Simulation summary

rev-vdW-DF2 gives lead cadmium selenide (Pb$_3$CdSe$_4$) in Amm2 (2 GPa) a V/N of 26.3 A^3/atom. PBEsol predicts that intermetallic Ag$_7$Ga$_2$ in P-3m1 (uniaxially strained by +1% along [0001]) has a V/N of 16.6 A^3/atom.